1. palladium silicide Pd₂Si [P-62m], Fe₂P structure, under uniaxial tensile stress along [2-1-10]: DFT-r2SCAN separation of the palladium–silicon neighbours most extended by the load at 0% applied tensile strain 2.548 angstrom, separation of the palladium–silicon neighbours most extended by the load at 1% applied tensile strain 2.577 angstrom, separation of the palladium–silicon neighbours most extended by the load at 2.5% applied tensile strain 2.625 angstrom, separation of the palladium–silicon neighbours most extended by the load at 5% applied tensile strain 2.707 angstrom, separation of the palladium–silicon neighbours most extended by the load at 7.5% applied tensile strain 2.787 angstrom, separation of the palladium–silicon neighbours most extended by the load at 10% applied tensile strain 2.869 angstrom